Calculations on the reaction [C2H3O2]* + Hf(NMe2)4 → NMe2* + [C2H3O2]Hf(NMe2)3 (Hf(NMe2)4 = tetrakis(dimethylamido)hafnium) at a full inhibitor layer of acetic acid (bound by AcOH + NH2* → C2H3O2* + NH3; 4.3 per nm²), less one molecule per cell, on amorphous Si3N4 with 4.3 NH2 and 4.3 NH per 100 Å² of surface (1.16 nm² cell, gas at 10 Pa) with transition-state theory on optB88-vdW//r2SCAN+rVV10 (remark: not checked against measurements; from a constrained structure, not a true saddle; its edge-sharing tetrahedra may be unusually reactive; one patch of a glass that a learned potential made; the separated products may be too high; the slab has a lower form; with estimated vibrations) yield a log10(r_net / s⁻¹) per site at 150 °C, competing reactions neglected of -6.8, a log10(r_net / s⁻¹) per site at 250 °C, competing reactions neglected of -6.4 and a log10(r_net / s⁻¹) per site at 350 °C, competing reactions neglected of -6.2.
Calculations on the reaction [C4H12NSi]* + Ru(acac)2(CO)2 → [C4H12NSi]Ru(acac)2(CO)* + CO (Ru(acac)2(CO)2 = bis(acetylacetonato)dicarbonylruthenium) at a full inhibitor layer of bis(dimethylamino)dimethylsilane (bound by SiMe2(NMe2)2 + H* → SiC4H12N* + C2H7N; 2.1 per nm²) on a-SiO2 with a surface OH coverage of 4.1 per nm² (1.45 nm² cell, gas at 10 Pa) with transition-state theory on r2SCAN+rVV10 (remark: not checked against measurements; one patch of a glass that a learned potential made; the slab has a lower form; with estimated vibrations) yield a log10(r_net / s⁻¹) per site at 150 °C, competing reactions neglected of -21.7, a log10(r_net / s⁻¹) per site at 250 °C, competing reactions neglected of -18.3 and a log10(r_net / s⁻¹) per site at 350 °C, competing reactions neglected of -16.0.
With transition-state theory on rev-vdW-DF2//r2SCAN+rVV10, we obtain for the reaction W(CO)6 → W(CO)5* + CO at a full inhibitor layer of (dimethylamino)trimethylsilane (bound by SiMe3(NMe2) + H* → SiC3H9* + C2H7N; 2.7 per nm²), less one molecule per cell, on a-Al2O3 with a surface OH coverage of 7.2 per nm² (1.11 nm² cell, gas at 10 Pa) (remark: not checked against measurements; one patch of a glass that a learned potential made; the slab has a lower form; with estimated vibrations) a log10(r_net / s⁻¹) per site at 150 °C, competing reactions neglected of -13.9, a log10(r_net / s⁻¹) per site at 250 °C, competing reactions neglected of -11.5 and a log10(r_net / s⁻¹) per site at 350 °C, competing reactions neglected of -9.9.
With transition-state theory on r2SCAN+rVV10, we obtain for the reaction [C11H19O2]* + Ru(tmm)(CO)3 → [C11H19O2]Ru(tmm)(CO)2* + CO (Ru(tmm)(CO)3 = tricarbonyl(trimethylenemethane)ruthenium) at a full inhibitor layer of 2,2,6,6-tetramethyl-3,5-heptanedione (enol) (bound by Hthd → C11H19O2* + ½ H2; 1.9 per nm²) on pristine Ru(0001) (1.57 nm² cell, gas at 10 Pa) (remark: not checked against measurements; an unconfirmed saddle; with estimated vibrations) a log10(r_net / s⁻¹) per site at 150 °C, competing reactions neglected of -21.2, a log10(r_net / s⁻¹) per site at 250 °C, competing reactions neglected of -17.3 and a log10(r_net / s⁻¹) per site at 350 °C, competing reactions neglected of -14.7.